First-principles data

| compound | space group | system | method | remark | result |
|---|---|---|---|---|---|
| Hf3V4N7 | C2/m | - | DFT (PBEsol) | - | formation energy -1.45 eV per atom |
| NiTi2Si2 | P4/mbm | - | SevenNet-0 (machine-learned potential) | - | lowest zone-center optical phonon frequency (negative if imaginary) 113.8 cm-1 |
| AlPt2Cr | P4/mmm | in the CrPt2Ga lattice | r2SCAN+SOC | - | magnetization M 0.00 μ_B/atom |
| zirconium disulfide (ZrS2) | - | nanosheet | DFT (PBEsol) | - | lowest zone-center optical phonon frequency (negative if imaginary) 159.7 cm-1 |
| BaNi2Si | R3m | - | MACE-MPA-0 (machine-learned potential) | - | average volume per atom 20.8 Å^3/atom |
| Ru5AgCo4 | P4/mmm | - | HSE06 hybrid DFT | - | computed bandgap energy 0.00 eV |
| Al2Mg3O6 | R3m | - | DFT (PBEsol) | - | effective mass of electrons 0.34 m_0 |
| Pb2FeMn | P4/mmm | - | PET-OMat-S (machine-learned potential) | doubtful: it relaxed to a cell whose proportions differ from the given one's by over 8%; without LO-TO splitting | maximum zone-center phonon frequency (no LO-TO splitting) 158 cm-1 |
| BaHfSb2O8 | P-3m1 | - | DFT (PBEsol) | without LO-TO splitting | maximum zone-center phonon frequency (no LO-TO splitting) 926 cm-1 |
| In5CdLa | P4/mmm | - | optB88-vdW | - | modulus of rigidity (Hill average) 13.19 GPa; Young's modulus E in the Hill approximation 35.82 GPa; elastic constant C11 58.46 GPa; elastic constant C12 30.16 GPa; elastic constant C13 34.52 GPa; elastic constant C44 13.07 GPa |
| Al3In3P2Sb3As | P1 | - | DFT (PBEsol) | - | formation energy -0.18 eV per atom |
| Ti3InN | Pm-3m | - | PET-OMat-S+D3(BJ) (machine-learned potential) | - | average volume per atom 14.3 Å^3/atom |
| Pd3NbGe2 | P63/mmc | - | DFT (PBEsol) | doubtful: two programs disagree under PBEsol | index of refraction at 589 nm 3.284; extinction coefficient at 589 nm 2.533 |
| gold cyanide (AuCN) | P6mm | - | r2SCAN+D3(BJ) | - | median energy of optical transitions 4.748 eV |
| Rh3RuZr2Hf2 | P1 | - | HSE06 hybrid DFT | doubtful: it includes the strain energy of another functional's geometry | formation energy -0.98 eV per atom |
| InAlSe2 | I-42d | - | SevenNet-0 (machine-learned potential) | without LO-TO splitting | maximum zone-center phonon frequency (no LO-TO splitting) 356 cm-1 |
| octahydridosilsesquioxane (Si2O3H2) | - | - | r2SCAN+D3(BJ) | - | median energy of optical transitions 12.35 eV |
| Ni5Fe3 | P4/mmm | - | MS2 | - | magnetization M 1.45 μ_B/atom |
| Rh2FeGe | Fm-3m | - | SevenNet-0 (machine-learned potential) | without LO-TO splitting | maximum zone-center phonon frequency (no LO-TO splitting) 209 cm-1 |
| rhombohedral AlBiO3 | - | uniaxial [11-20] strain of -2.4% | HSE06 hybrid DFT | - | computed direct band gap 4.025 eV; hole conductivity effective mass (directional harmonic mean) 1.400 m_0; strain energy 4.182 meV/atom; uniaxial stress σ (positive in tension) -4.906 GPa |
| VHfCN | R3m | +1.5% uniaxial strain along [1-100] | r2SCAN meta-GGA | - | length of lattice vector a 3.129 Å; cell length c 14.99 Å; ρ_calc 10.11 g/cm3; mean nearest-neighbor separation 2.152 Å; smallest first-neighbour distance of vanadium 2.106 Å; largest V–ligand distance in the first coordination shell 2.210 Å |
| Sn2ZrLa2 | Immm | - | HSE06 hybrid DFT | - | formation energy -0.69 eV per atom |
| Ti2PSe2 | R-3m | - | r2SCAN+D3(BJ) | - | near-Fermi-level density of states (DOS, window half-width ≈ 0.2 eV) 0.397 states/eV per atom |
| AuAgCe2Ge2 | P3m1 | - | DFT (PBEsol) | - | magnetization M 0.33 μ_B/atom |